Computed values

- protolytic cleavage of a ligand from MoF5 by (CH3)3CNH2 yielding Mo((CH3)3CNH)F4 and HF in the gas phase: ωB97X-D3(BJ) length of the new molybdenum–nitrogen bond in the first reaction product 1.85 Å, first-product Mayer bond order for the newly created Mo–N bond 1.36, first product's Hirshfeld charge on molybdenum 0.96 e, r(H–F) for the bond formed in the second product 0.93 Å, Mayer bond order between the newly bonded H and F atoms in the second product 0.97
- product complex of the gas-phase protolysis Mo(N(CH3)2)4 + (CH3)2NNH2 → Mo(CH3N(CH3)NH)(N(CH3)2)3 + HN(CH3)2, singlet: ωB97X-D3(BJ) Mo-N bond length (bond that breaks during the reaction) 2.45 Å, Mayer bond order of the Mo–N bond broken in the reaction 0.25, H-N bond length (bond that breaks during the reaction) 2.32 Å, Mayer bond order of the H–N bond broken in the reaction 0.00, Mo–N distance (bond formed in the reaction) 1.96 Å, Mayer bond order (MBO) of the Mo–N bond created during the reaction 0.99
- gas-phase reaction Mo(N(CH3)2)4 + cyclo[OSiH2OSiH2] → Mo(OSiH2OSiH2N(CH3)2)(N(CH3)2)3, second reactant: a molecular model of a siloxane ring of two Si; surface modeled: silica: ωB97X-D3(BJ) Mo–N interatomic distance for the bond that reacts in the first reactant 1.93 Å, Mayer bond order in reactant 1 of the Mo–N bond involved in the reaction 0.96, Hirshfeld partial charge on the Mo atom of the first reactant 0.64 e, bond distance d(Si–O) (reactant 2, reacting bond) 1.68 Å, MBO(Si–O) for the reacting bond in the second reactant 1.06, q(Si) (Hirshfeld, reacting atom of reactant 2) 0.5 e
- gas-phase ligand exchange Mo((CH3)3CN)2(N(CH3)2)2 + BH3 → MoH((CH3)3CN)2(N(CH3)2) + BH2N(CH3)2: ωB97X-D3(BJ) Mo–N interatomic distance for the bond that reacts in the first reactant 1.96 Å, Mayer bond order in reactant 1 of the Mo–N bond involved in the reaction 0.81, Hirshfeld partial charge on the Mo atom of the first reactant 0.76 e, bond distance d(B–H) (reactant 2, reacting bond) 1.20 Å, MBO(B–H) for the reacting bond in the second reactant 0.98, Hirshfeld atomic charge q(B) in the second reactant 0.18 e